First-principles data

## hydroxylated m-HfO2(-111) with terminal and bridging OH coverages of 2.3 and 2.3 nm⁻², surface Hf atom (bonded to 6 O, and to 2 O of the adsorbate; 1.6 Å below the adsorbate-free surface's top heavy atom) beside the adsorbed product of the step O-Hf(NEtMe)3* + O3 → O-Hf(NEtMe)2(NMeCHMe-OOOH)* (earlier: Hf(NEtMe)4 binds at O-H and loses NEtMe as HNEtMe), surface coverage 0.76 nm⁻²
r²SCAN on r²SCAN+rVV10 geometries results
remark: the product may have lower forms
net Bader charge of the hafnium atom in the ground state: 2.67 e
QTAIM charge of Hf in the presence of the core hole, including the hole's charge: 2.81 e